Simulation summary

| compound | symmetry | theory | result |
|---|---|---|---|
| MnV2Te4 | C2/m | DFT (r2SCAN) | 11 component of the elastic stiffness tensor in Voigt notation 88.3 GPa; 12 component of the elastic stiffness tensor in Voigt notation 29.3 GPa; 13 component of the elastic stiffness tensor in Voigt notation 30.2 GPa; 22 component of the elastic stiffness tensor in Voigt notation 100 GPa; 23 component of the elastic stiffness tensor in Voigt notation 36.7 GPa; 33 component of the elastic stiffness tensor in Voigt notation 96.9 GPa |
| Mn2FePt8 | C2/m | DFT (r2SCAN) | principal EFG component Vzz at the Mn site -1.68 ×10²¹ V/m²; EFG asymmetry (Mn) 0.11; abs(CQ) for Mn 13.4 MHz; max. NQR freq. (Mn) 4.01 MHz; principal EFG component Vzz at the Fe site -2.07 ×10²¹ V/m²; EFG asymmetry (Fe) 0.03 |